Calculated properties

| Crystal | Symmetry | Method | Average volume per atom [Å³/atom] |
|---|---|---|---|
| Ni3Sn-type LaAl3 | - | r²SCAN | 22 |
| CsPaO3 | Pm-3m | r²SCAN | 17 |